Simulation summary

| crystal | system | functional | remark | mean length of the O atom's bonds to the host (in the top atomic layer (a covered site)) [Å] |
|---|---|---|---|---|
| H:InP(001)-2×2 | neutral O atom on P's site, every dimer bearing a single H, lateral cell area of 1.39 nm² | r2SCAN+rVV10 | includes a rearrangement of the surface; the dopant has lost some of that site's bonds | 2.22 |